Simulation summary

hydroxylated bixbyite Y2O3(111), with 3.1 bridging OH per nm², reaction O-H* + WF6 → O-WF5* + HF (first ligand exchange), 1.94 nm² cell | rev-vdW-DF2//r2SCAN+rVV10 (remark: not checked against measurements; a more strongly bound state lies off this path) | ΔE$_{ads}$ before reaction (negative if bound) -2.76 eV
HfF4(100), ligand transfer F* + In(CH3)3 → CH3* + InF(CH3)2, which hands CH3 to a top Hf atom (originally bonded to 6 F), 1.52 nm² cell | RPBE//r2SCAN+rVV10 (remark: not checked against measurements) | adsorption energy of the reactant in the initial state, negative when bound 0.47 eV | reaction energy ΔE = E(separated products) − E(separated reactants) 1.05 eV | ΔE$_{rxn}$ (separated reactants → adsorbed products, before desorption) 0.47 eV | energy to desorb the gaseous product 0.58 eV
clean GaN (10$\bar{1}$0) facet, reaction N2H4(g) → NH2* + NH2* (dissociative adsorption; NH2 goes to the Ga atom and NH2 to the N atom) at two top atoms that face each other across a trough (bare Ga and bare N), slab model with a 1.32 nm² lateral cell | r2SCAN+rVV10 (remark: not checked against measurements) | ΔE$_{ads}$ before reaction (negative if bound) -2.18 eV | reaction energy relative to the separated reactants -1.70 eV
β-Si$_{3}$N$_{4}$(0001) at 6.0 Si-H/nm² plus 6.0 NH/nm², etch step (*N)2(*NH)SiH + HCl(g) → (*N)2SiHCl···*NH2 (HCl adding across the Si-N back bond (to *NH)), simulation box with 1.50 nm² in-plane area | rev-vdW-DF2//r2SCAN+rVV10 (remark: not checked against measurements) | energy of adsorption before reaction (negative = favourable) -0.29 eV
(101) surface of α-cristobalite SiO$_{2}$ with a single-silanol density of 4.9 nm⁻², etch step (*NH)SiF3 + H2O(g) → *NH2 + SiF3(OH)(g) (H2O breaking the last Si-N back bond), simulation box with 1.63 nm² in-plane area | HSE06-D3(BJ)//r2SCAN+rVV10 with a ωB97M-V cluster correction (remark: not checked against measurements; the reference surface relaxed to a lower form) | energy of adsorption before reaction (negative = favourable) -0.67 eV | reaction energy ΔE$_{r}$ (free reactants → free products) 0.03 eV | ΔE (separated reactants → adsorbed products) -0.92 eV
GaAs(110) clean surface, reaction H2 → H* + H* (dissociative adsorption), slab model with a 1.35 nm² lateral cell | rev-vdW-DF2//r2SCAN+rVV10 (remark: not checked against measurements) | ΔE$_{ads}$ before reaction (negative if bound) -0.05 eV | reaction energy relative to the separated reactants 0.49 eV | E(product, best site found) − E(separated reactants) 0.00 eV
pristine hexagonal La$_{2}$O$_{3}$(0001), ligand transfer O* + Hacac → O-H* + acac*, which hands acac to a top La atom (originally bonded to 6 O), periodic surface cell, 1.20 nm² in area | RPBE//r2SCAN+rVV10 (remark: not checked against measurements) | adsorption energy of the reactant in the initial state, negative when bound 0.18 eV | reaction energy from the separated reactants to the product -0.13 eV
otherwise adsorbate-free InAs(110) surface, reaction PH3(g) + Cl* → PH2* + HCl(g) (exchange with a surface group; the molecule's H atom bonds to the surface group's Cl atom, and the rest of the molecule stays on the surface) at a surface In atom, H on an adjacent As, 1.57 nm² surface cell | rev-vdW-DF2//r2SCAN+rVV10 (remark: not checked against measurements) | ΔE$_{ads}$ before reaction (negative if bound) -0.75 eV | net reaction energy including product desorption, from separated reactants to separated products 0.93 eV
amorphous InGaZnO4 with 6.9 OH per nm², reaction O-H* + SnBr4 → O-SnBr3* + HBr (first ligand exchange), 1.16 nm² cell | RPBE//r2SCAN+rVV10 (remark: not checked against measurements; one patch of a glass that a learned potential made) | pre-reaction adsorption energy (negative = energetically favorable) 0.12 eV | final-state energy with the by-product desorbed, referenced to the isolated reactants (best site found) 1.12 eV
bare Cu(111), reaction NH3 → NH2* + H* (dissociative adsorption), 0.88 nm² cell | rev-vdW-DF2//r2SCAN+rVV10 (remark: not checked against measurements) | ΔE$_{ads}$ before reaction (negative if bound) -0.66 eV | reaction energy relative to the separated reactants 0.08 eV | E(product, best site found) − E(separated reactants) -0.07 eV
fluorinated anatase TiO$_{2}$(001) with 4.7 terminal F per nm², etch step HBr(g) → Br (on 1 Ti) + H (on 1 O), with the surface's Ti-F formed (HBr splitting its H-Br bond, starting over Ti and O), periodic surface cell, 1.28 nm² in area | HSE06-D3(BJ)//r2SCAN+rVV10 (remark: not checked against measurements) | adsorption energy of the reactant in the initial state, negative when bound -0.37 eV | reaction energy from the separated reactants to the product -0.75 eV
Si$_{0.75}$Ge$_{0.25}$(001)-(2×1):H, with the reaction site excluded from the H coverage, reaction Ge2H6(g) → GeH3* + GeH3* (dissociative adsorption) at the two atoms of one dimer (bare Si and bare Si), slab model with a 2.41 nm² lateral cell | RPBE//r2SCAN+rVV10 (remark: not checked against measurements; one random arrangement of the alloy) | ΔE$_{ads}$ before reaction (negative if bound) 0.23 eV | E(product, best site found) − E(separated reactants) -1.86 eV